First-principles data

formula; space group; theory; remark; formation energy [eV/atom]
trigonal SbBP2; P3m1; LDA; -; 0.22
orthorhombic La2Rb2Sb2O; Imm2; PBE; -; -1.18
cubic Sr2ZrSnO6 (strontium zirconium tin oxide); Fm-3m; vdW-DF-C09; doubtful: it includes the strain energy of another functional's geometry; -3.06
orthorhombic MgCoNi intermetallic; Amm2; PBE; -; -0.12